First-principles data

r2SCAN+rVV10 run on Cd1 O4 Sn1 Zn1 in Imma finished: formation enthalpy = -1.62 eV per atom
r2SCAN+SOC run on D022 TaPt3 finished: calculated energy gap = 0.00 eV
WC run on As2 K1 Rb1 Zn2 in P-3m1 finished: hole eff. mass (directional harmonic avg.) = 0.070 m₀
GGA-PBEsol run on As1 Ga1 O3 in R3m (remark: without LO-TO splitting) finished: ω_max(Γ) = 744 cm⁻¹
r2SCAN meta-GGA run on Al2 Cu1 Pd1 Sc2 in C2/m finished: electronic DOS in a window of about ±0.2 eV centered on the Fermi energy = 0.681 states/eV per atom
PET-MAD-S 1.6+D3(BJ) (machine-learned potential) run on Al1 As1 In4 P4 in R3m finished: elastic stiffness c44 = 27.37 GPa, Poisson's ratio (Voigt–Reuss–Hill average) = 0.299, hardness (Vickers, empirical estimate) = 4.736 GPa, aggregate compressional wave velocity V_P = 4.887 km/s, transverse elastic wave velocity in the polycrystal = 2.614 km/s, Θ_D (elastic) = 298.1 K
HSE06 hybrid DFT run on Mg1 O6 Te1 Zr1 in P312 (remark: without LO-TO splitting) finished: ω_max(Γ) = 699 cm⁻¹
PET-MAD-S 1.6 (machine-learned potential) run on Al2 Pd1 in Fm-3m, +2.4% equibiaxial strain in (001) finished: average volume per atom = 17.6 Å^3/atom
r2SCAN meta-GGA run on Ga5 Pd1 Sc3 in P-62m finished: D_calc = 6.272 g/cc, nearest-neighbor distance averaged over all atoms = 2.642 angstrom, lattice parameter a = 6.621 angstrom, cell length c = 4.114 angstrom, ⟨d⟩ from the Pd site to its 9 NNs = 2.683 angstrom
HSE06 hybrid DFT run on Be4 Cd1 Se6 Zn1 in P1 finished: highest zone-center phonon frequency of the computed cell = 524.7 cm⁻¹, energy relative to the composition-weighted average of Be2ZnSe3 and Be2CdSe3 in their Cc forms = 4.821 meV/atom
HSE06 hybrid DFT run on Ag1 Ca1 La1 Se1 Te2 in Cmcm finished: D_calc = 5.824 g/cc, nearest-neighbor distance averaged over all atoms = 2.857 angstrom, lattice parameter a = 4.401 angstrom, length of lattice vector b = 14.35 angstrom, cell length c = 11.21 angstrom, ⟨d⟩ from the Ca site to its 9 NNs = 3.430 angstrom
PET-OMat-S (machine-learned potential) run on BaSiN2 in I-42d, +2.4% biaxial strain in the (110) plane, other dimensions held (remark: without LO-TO splitting) finished: ω_max(Γ) = 888 cm⁻¹
BEEF-vdW run on alpha-dimagnesium tricarbide, -1.2% equibiaxial strain in (001) finished: calculated smallest direct gap = 2.904 eV
r2SCAN meta-GGA run on η-AuSn4 in Ccce, +1.6% strain along [100], no Poisson relaxation finished: electronic DOS in a window of about ±0.2 eV centered on the Fermi energy = 0.419 states/eV per atom, σ_uniaxial (tensile > 0) = 1.421 GPa
PET-MAD-S 1.6 (machine-learned potential) run on InPbSb in P63mc finished: B_0 = 34 GPa
MACE-MPA-0 (machine-learned potential) run on In3AlPSb3 in R3m finished: B_0 = 46 GPa
r2SCAN+SOC run on Ga1 Ir1 Rh1 Zn1 in F-43m, -1.5% equibiaxial strain in (110) finished: average volume per atom = 13.2 Å^3/atom
r2SCAN+SOC run on Hg1 In4 P4 Se1 in R3m finished: calculated energy gap = 0.57 eV
r2SCAN meta-GGA run on Ac1 Cs1 S1 Se1 in P2/m (remark: doubtful) finished: electron band mass = 0.53 m₀
r2SCAN meta-GGA run on Pd2 W1 in Immm, +3% equibiaxial strain in (001) finished: average volume per atom = 15.4 Å^3/atom
GGA-PBEsol run on Ir1 Na1 S2 in R-3m finished: Θ_D (elastic) = 307.7 K
HSE06 hybrid DFT run on Bi1 Mo1 N3 in Cmcm finished: calculated energy gap = 0.88 eV
r2SCAN meta-GGA run on Ba1 Mg2 Sb2 in Fddd finished: B_0 = 38 GPa
evGW0@r2SCAN run on Al3 As1 P1 Sb1 in C222, uniaxially strained by -3% along [010] finished: calculated energy gap = 1.60 eV